Task: estimate the PBEsol result for FeCsF₆ (R3̄m) (remark: doubtful: two programs disagree under PBEsol).
Answer: E_f -2.21 eV per atom

Task: estimate the PBEsol result for TaNaSe₂ (P6̄m2).
Answer: E_f -0.94 eV per atom

Q: What does MACE-MPA-0 (machine-learned potential) give for KBaTi2O6 (Pmm2)?
A: The E_f is -2.81 eV per atom.

Task: estimate the r2SCAN result for AlAgMg (Cmcm).
Answer: E_f -0.10 eV per atom

Q: What does LDA give for Pb₂Zn₄Se₄TeS (Cm) (remark: doubtful: it includes the strain energy of another functional's geometry)?
A: The E_f is -0.40 eV per atom.

Task: estimate the PET-OMat-S (machine-learned potential) result for Zn₅Ge (C2/m).
Answer: E_f 0.07 eV per atom

Task: estimate the PBEsol result for ordered Ba₀.₅Sr₀.₅Ga₂ (F4̄3m).
Answer: E_f -0.43 eV per atom

Task: estimate the HSE06 result for RhYSi (P4/nmm).
Answer: E_f -1.20 eV per atom

Task: estimate the PBEsol result for Ga₂C (P6₃/mmc).
Answer: E_f 0.46 eV per atom

Q: What does MS1 give for VZrSb (I4/mmm)?
A: The E_f is -0.57 eV per atom.

Q: What does r²SCAN-L give for Na2ZnSiS2Se2 (Fmm2) (remark: doubtful: it includes the strain energy of another functional's geometry)?
A: The E_f is -0.92 eV per atom.

Q: What does PET-OMAD-S (machine-learned potential) give for ordered Zn₀.₇₅Hg₀.₂₅S (Amm2)?
A: The E_f is -0.60 eV per atom.

Q: What does AM05 give for La2Co4ZnGe3 (P-4m2) (remark: doubtful: it includes the strain energy of another functional's geometry)?
A: The E_f is -0.43 eV per atom.

Task: estimate the vdW-DF-cx result for Ni₂TiAs₂ (P3̄m1).
Answer: E_f -0.42 eV per atom

Q: What does r2SCAN give for PbGe₂Te₃ (Cm)?
A: The E_f is -0.17 eV per atom.

Q: What does PBEsol give for Zn₄BeTe₅ (I4̄m2)?
A: The E_f is -0.38 eV per atom.

Task: estimate the optB88-vdW result for Au₃Sr₂Si (R3̄m).
Answer: E_f -0.56 eV per atom

Task: estimate the PET-OMat-S+D3(BJ) (machine-learned potential) result for CdZn2S2Se (C222).
Answer: E_f -0.63 eV per atom

Q: What does AM05 give for In₂Au₂MgSr (P3̄m1) (remark: doubtful: it includes the strain energy of another functional's geometry)?
A: The E_f is -0.50 eV per atom.

Task: estimate the LDA result for Al₂ZnAgY (I4mm).
Answer: E_f -0.42 eV per atom

Q: What does PET-OMAD-S (machine-learned potential) give for In₃N₂As (P6₃mc)?
A: The E_f is 0.11 eV per atom.

Q: What does r2SCAN give for BiAgFr₂Br₆ (Fm3̄m)?
A: The E_f is -1.40 eV per atom.

Task: estimate the r2SCAN result for titanium dioxide (C2/m) (remark: doubtful: two programs disagree under PBEsol).
Answer: E_f -3.28 eV per atom
In the lab, TiO2 (TiO2 type) shows a formation enthalpy of -3.26 eV/atom.

Task: estimate the PBEsol result for GaYCu₂Se₄ (I4̄2m).
Answer: E_f -0.72 eV per atom

Q: What does PET-OMat-S (machine-learned potential) give for Mg₄Ba₂Se₅S (C2)?
A: The E_f is -1.50 eV per atom.

Task: estimate the SevenNet-0+D3(BJ) (machine-learned potential) result for LuYPAsO₈ (I4̄m2).
Answer: E_f -2.81 eV per atom

Task: estimate the rVV10 result for Mo₃ZrS₄Se₂Te₂ (P1) (remark: doubtful: it relaxed to a cell whose proportions differ from the given one's by over 8%).
Answer: E_f -0.75 eV per atom

Task: estimate the SevenNet-0+D3(BJ) (machine-learned potential) result for Ga₂TeS₄ (C2/m).
Answer: E_f -0.51 eV per atom

Task: estimate the r²SCAN+D3(BJ) result for HgBaF₄ (P4/mmm).
Answer: E_f -2.89 eV per atom

Q: What does PBEsol give for Rh₂SbAsSe₂ (P2₁)?
A: The E_f is -0.58 eV per atom.

Task: estimate the SG4 result for SnAuZr₆ (Pm3̄).
Answer: E_f -0.45 eV per atom

Task: estimate the LDA result for GaLiCs₂F₆ (Fm3̄m) (remark: doubtful: it includes the strain energy of another functional's geometry).
Answer: E_f -3.04 eV per atom